First-principles data

- indium(III) iodide in P-3, temperature: 150: Boltzmann equation in r2SCAN average lattice thermal conductivity at 150 K from the Boltzmann transport equation with r2SCAN 0.69 W/(m K), minimum over directions of the lattice thermal conductivity κl at 150 K from r2SCAN Boltzmann transport 0.68 W/(m K), κph anisotropy ratio (max/min, 150 K, r2SCAN-BTE) 1.05, mean phonon Γ/ω at 150 K (r2SCAN BTE) 2.55 %, relative coherence contribution to the lattice thermal conductivity at 150 K (BTE, r2SCAN) 25.74 %